Simulation summary

With r²SCAN+rVV10 shifted to the HSE06 gap, we obtain for Bi$_{2}$TeSe$_{2}$ in R3m a refractive index at long wavelengths of 4.34, an electronic permittivity of 18.8, a refractive index at 589 nm of 5.92, a birefringence at long wavelengths of 0.258, a birefringence at 589 nm of 0.983 and an onset of direct absorption at 1 per μm of 1.11 eV.

With r²SCAN+U, we obtain for RbLiNpBr$_{6}$ in P$\bar{3}$1c a sizes of spin moments (with spin-orbit coupling, Np) of 2.84 μB and a net spin moment (with spin-orbit coupling) of 2.88 μB per formula unit.